Calculated properties

LDA run on intermetallic Y3Cu2Zn4, slab model of the (001) surface, thickness t ≈ 8 Å (ordered-cell indices), Sc substitution at the outermost Y sites finished: density of states within about 0.2 eV of the Fermi energy = 0.975 states/eV per atom
HSE06 run on intermetallic Ti2Co(100) surface [I4/mmm, No. 139], d_slab = 11.8 Å finished: density of states within about 0.2 eV of the Fermi energy = 0.412 states/eV per atom, spin polarization near the Fermi level = 13.58 %, highest spin moment of any atom = 1.627 μ_B
BEEF-vdW run on CuNiO2, (100) film, about 7 Å thick (on the ordered crystal's own axes), with Ag for the outermost Cu finished: density of states within about 0.2 eV of the Fermi energy = 0.567 states/eV per atom, spin polarization near the Fermi level = -50.24 %, highest spin moment of any atom = 0.493 μ_B
MS-PBEl run on NiCuTe (nickel copper telluride), slab model of the (001) surface, thickness t ≈ 12 Å (ordered-cell indices), Mn substitution at the outermost Cu sites finished: density of states within about 0.2 eV of the Fermi energy = 0.408 states/eV per atom, spin polarization near the Fermi level = 14.87 %, highest spin moment of any atom = 3.997 μ_B
r²SCAN run on ZrCuGeAs(100) surface [P4/nmm, No. 129], d_slab = 3.7 Å finished: density of states within about 0.2 eV of the Fermi energy = 0.342 states/eV per atom
r²SCAN run on intermetallic Ca3MgIn(001) surface [Cmcm, No. 63], d_slab = 5.4 Å finished: density of states within about 0.2 eV of the Fermi energy = 0.758 states/eV per atom
WC run on CeSbTe [P4/nmm, No. 129] finished: density of states within about 0.2 eV of the Fermi energy = 3.351 states/eV per atom, spin polarization near the Fermi level = 85.95 %, highest spin moment of any atom = 0.612 μ_B
r²SCAN run on intermetallic MnAl5(10-10) surface [P6322, No. 182], d_slab = 8.2 Å (remark: doubtful) finished: density of states within about 0.2 eV of the Fermi energy = 0.553 states/eV per atom
HSE06 run on intermetallic Pd5Sn(110) surface [Cmme, No. 67], d_slab = 6.8 Å finished: density of states within about 0.2 eV of the Fermi energy = 0.431 states/eV per atom
r²SCAN run on Li2BaMg2Si2 (lithium barium magnesium silicide) [R-3m, No. 166], (10-10) surface, d_slab = 6.5 Å finished: density of states within about 0.2 eV of the Fermi energy = 0.363 states/eV per atom
MS0 run on intermetallic Ba2PtPd, slab model of the (100) surface, thickness t ≈ 11 Å (ordered-cell indices), Au substitution at the outermost Pd sites finished: density of states within about 0.2 eV of the Fermi energy = 0.410 states/eV per atom
optPBE-vdW run on intermetallic Y6RhZn5(010) surface [Cmmm, No. 65], d_slab = 22.2 Å finished: density of states within about 0.2 eV of the Fermi energy = 0.799 states/eV per atom
r²SCAN run on Mo2C, (11-20) film, about 10 Å thick finished: density of states within about 0.2 eV of the Fermi energy = 0.772 states/eV per atom
PBEsol run on intermetallic ScRh4(110) surface [I4/m, No. 87], d_slab = 8.6 Å finished: density of states within about 0.2 eV of the Fermi energy = 1.563 states/eV per atom
LDA run on ScNiCu [Cmcm], (100) surface, 7.9 Å film finished: density of states within about 0.2 eV of the Fermi energy = 0.694 states/eV per atom
HSE06 run on Ir2Ni [Immm], (010) surface, 12.9 Å film finished: density of states within about 0.2 eV of the Fermi energy = 0.767 states/eV per atom